PBEsol gives PbTaO3 (Pm-3m) a ρ of 10.97 g/cm^3, a mean NN distance of 2.188 Å, an a-axis length of 4.042 Å and an average Pb-site bond length (12 nearest neighbors) of 2.858 Å.
PBEsol gives Hg₂SSe (R3m, rhombohedral) a ρ of 7.812 g/cm^3, an a-axis length of 4.250 Å and an average Hg-site bond length (4 nearest neighbors) of 2.606 Å.
PBEsol gives cubic AlCs₃F₆ (Fm-3m, cubic) (-1% uniaxial strain along [110]) a ρ of 4.579 g/cm^3, a mean NN distance of 2.208 Å, a shortest Cs nearest-neighbour distance of 2.781 Å, a maximum distance from Cs to its first-shell neighbors of 3.331 Å and an average strain perpendicular to the loading direction of 0.458 %.
PBEsol predicts that MnCdSe₂ (P3m1, trigonal) (remark: not the ground state) has a ρ of 5.122 g/cm^3, a mean NN distance of 2.541 Å, an a-axis length of 4.224 Å, a c of 6.827 Å and an average Se-site bond length (4 nearest neighbors) of 2.580 Å.
PBE predicts that Tl2Ga2P2SbAs (Pmm2) has a ρ of 6.080 g/cm^3, a mean NN distance of 2.541 Å, an a-axis length of 4.196 Å, a b of 4.285 Å, a c of 12.26 Å and an average Tl-site bond length (4 nearest neighbors) of 2.716 Å.
rVV10 gives SrSiP₂ (P3m1, trigonal) a ρ of 2.709 g/cm^3, a mean NN distance of 2.395 Å, an a-axis length of 4.025 Å, a c of 7.761 Å and an average Sr-site bond length (3 nearest neighbors) of 2.805 Å.
PBEsol predicts that NbTaRb₂O₆ (P4/mmm, tetragonal) has a ρ of 6.876 g/cm^3, a mean NN distance of 2.179 Å, an a-axis length of 4.027 Å, a c of 8.054 Å and an average Rb-site bond length (12 nearest neighbors) of 2.847 Å.
PBE predicts that cubic CoSrO₃ (-1.6% biaxial strain in the (001) plane) has a ρ of 5.803 g/cm^3, a mean NN distance of 2.056 Å, a shortest Sr nearest-neighbour distance of 2.666 Å, a maximum distance from Sr to its first-shell neighbors of 2.718 Å and a lattice strain Δd/d_0 of the (001) planes of 2.205 %. In experiments on unstrained CoSrO3 (perovskite, Pm-3m), the density is 5.605 g/cm³ (from unit-cell volume).
PBEsol gives L10 NiCo (P4/mmm) a ρ of 9.413 g/cm^3, a mean NN distance of 2.422 Å, an a-axis length of 2.422 Å, a c of 3.536 Å and an average Co-site bond length (12 nearest neighbors) of 2.449 Å.
PBEsol predicts that NaH (Fm-3m, cubic) has a ρ of 1.449 g/cm^3, a mean NN distance of 2.396 Å, an a-axis length of 4.791 Å and an average H-site bond length (6 nearest neighbors) of 2.396 Å. In experiments on it, the density is 1.39 g/cm³ (298 K) and a = 4.883 Å (298 K, synchrotron powder diffraction).
PBE+D3(BJ) predicts that Ta₄Se₇S (Cm, monoclinic) has a ρ of 8.553 g/cm^3, a mean NN distance of 2.560 Å, an a-axis length of 25.92 Å, a b of 3.406 Å, a c of 5.911 Å and a lattice angle β of the conventional cell of 103.2 degrees.
PBEsol predicts that SnGe₂S₃ (P3m1, trigonal) has a ρ of 4.837 g/cm^3, a mean NN distance of 2.646 Å, an a-axis length of 3.847 Å, a c of 9.648 Å and an average distance from the S site to the atoms in its nearest-neighbour shell of 2.704 Å.
PBEsol gives Hf₃SiO₄ (Imm2, orthorhombic) a ρ of 10.75 g/cm^3, a mean NN distance of 2.196 Å, an a-axis length of 2.920 Å, a b of 12.58 Å, a c of 5.280 Å and an average distance from the Hf site to the atoms in its nearest-neighbour shell of 2.202 Å.
PBE predicts that HfZrGe2O8 (Pm) has a ρ of 6.304 g/cm^3, a mean NN distance of 1.852 Å, an a-axis length of 5.614 Å, a b of 3.717 Å, a c of 7.018 Å and a lattice angle β of the conventional cell of 102.4 degrees.
PBEsol predicts that Fe₂PI (R-3m, rhombohedral) has a ρ of 7.270 g/cm^3, a mean NN distance of 2.369 Å, an a-axis length of 3.517 Å, a c of 17.24 Å and an average Fe-site bond length (3 nearest neighbors) of 2.205 Å.
PBEsol gives HgPbTe₂ (P4/mmm, tetragonal) a ρ of 9.055 g/cm^3, a mean NN distance of 3.119 Å, an a-axis length of 4.410 Å, a c of 6.251 Å and an average Pb-site bond length (6 nearest neighbors) of 3.121 Å.
PBE gives SnSiO4 (C2221) a ρ of 3.344 g/cm^3, a mean NN distance of 1.693 Å, an a-axis length of 7.430 Å, a b of 7.442 Å, a c of 7.572 Å and an average Sn-site bond length (4 nearest neighbors) of 1.957 Å.
PBE+D3(BJ) gives PtWSe₂Te₂ (P3m1, trigonal) a ρ of 9.786 g/cm^3, a mean NN distance of 2.607 Å, an a-axis length of 3.466 Å, a c of 12.92 Å and an average Pt-site bond length (6 nearest neighbors) of 2.630 Å.
PBEsol gives Cr3MoO12 (I4mm) a ρ of 3.255 g/cm^3, a mean NN distance of 1.688 Å, an a-axis length of 6.974 Å, a c of 9.313 Å and an average Cr-site bond length (5 nearest neighbors) of 1.738 Å.
LDA predicts that AgLiH₂ (I4₁/amd, tetragonal) has a ρ of 5.669 g/cm^3, a mean NN distance of 1.978 Å, an a-axis length of 3.946 Å, a c of 8.792 Å and an average distance from the H site to the atoms in its nearest-neighbour shell of 1.978 Å.
r2SCAN predicts that AlSc₂YN₄ (Cmme, orthorhombic) has a ρ of 4.655 g/cm^3, a mean NN distance of 2.201 Å, an a-axis length of 6.425 Å, a b of 9.008 Å and a c of 6.455 Å.
PBE+D3(BJ) predicts that SbPF10 (P-1) has a ρ of 3.363 g/cm^3, a mean NN distance of 1.745 Å, an a-axis length of 5.261 Å, a b of 5.430 Å, a c of 7.180 Å and an average Sb-site bond length (6 nearest neighbors) of 1.939 Å.
PBE gives La₂Si₂O₇ (Fd-3m, cubic) (-0.8% uniaxial strain along [001]) a ρ of 5.820 g/cm^3, a mean NN distance of 1.973 Å, a shortest La nearest-neighbour distance of 2.178 Å, a maximum distance from La to its first-shell neighbors of 2.178 Å and an average strain perpendicular to the loading direction of 0.255 %. Measurements on unstrained La2Si2O7 (monoclinic, P21/c) find a density of 4.85 g/cm³.
r2SCAN predicts that Sn₃SiO₈ (C2/m, monoclinic) has a ρ of 6.482 g/cm^3, a mean NN distance of 1.899 Å, an a-axis length of 9.118 Å, a b of 6.165 Å, a c of 4.668 Å and a lattice angle β of the conventional cell of 90.08 degrees.